A substitutional Zn impurity at the Ga site (site 1 of 2) in Sc3Ga2AlN6 (P3m1) (on 1 of 6 sublattice sites) was studied in DFT-PBE, where its maximum local spin moment equals 0.176 μB.

A slab cut parallel to the (111) plane of Ni3Fe (thickness of about 8 Å, with substitution of the outermost Ni by Pd) was studied in DFT-r2SCAN, where its maximum local spin moment equals 3.260 μB.

HfVO4 (Cmmm) was studied in WC, where its maximum local spin moment equals 1.003 μB.

A substitutional Al impurity at the Si site (site 1 of 2) in magnesium metasilicate (MgSiO3) (Imm2) (on 1 of 6 sublattice sites) was studied in DFT-PBE, where its maximum local spin moment equals 0.088 μB.

Fe3Au5 (P2/m) was studied in DFT (LDA), where its maximum local spin moment equals 2.734 μB.

GdVO4 (I41/amd) was studied in DFT-PBE, where its maximum local spin moment equals 6.778 μB.

Within DFT-PBE, a (110) slab of Mn2NiAg (P4/mmm) (8.1 Å thin film) is found to have a maximum local spin moment of 3.757 μB.

Ru substituting for Ta in ferroelectric LiTaO3 (R3c) (1 in 8) was studied in DFT-PBEsol (remark: doubtful), where its maximum local spin moment equals 1.373 μB.

Within DFT-PBE, a substitutional Ta impurity at the Zr site (site 2 of 2) in ordered Hf0.25Zr0.75O2 (P-4m2) (16.7% Ta doping) (remark: doubtful) is found to have a maximum local spin moment of 0.573 μB.

A 2D sheet of H2NiO2 (P-3m1) (4 monolayers) was studied in DFT (LDA), where its maximum local spin moment equals 1.556 μB.

A (001) slab of ramsdellite manganese dioxide (Pnma) (4.6 Å thin film) was studied in DFT-PBEsol (remark: not the ground state), where its maximum local spin moment equals 2.815 μB.

Within DFT-r2SCAN, Fe2TeSO8F2 (C2) (remark: not the ground state) is found to have a maximum local spin moment of 3.974 μB and an E_mix (ref. FeTeO4F and FeSO4F, both C2/c) of 12.88 meV per atom.

Within r2SCAN+rVV10, Y4Ti3NiO12 (P-1) (remark: not the ground state) is found to have a maximum local spin moment of 1.437 μB.

A neutral Zr vacancy in Zr2N2S (P63/mmc) (40-atom cell) was studied in DFT-PBEsol, where its maximum local spin moment equals 0.366 μB.

A 2D sheet of chromium sulfide bromide (CrSBr) (Pmmn) (2 monolayers) was studied in DFT-PBE, where its maximum local spin moment equals 2.802 μB.

Within revPBE, a 2D sheet of titanium tribromide (TiBr3) is found to have a maximum local spin moment of 0.768 μB.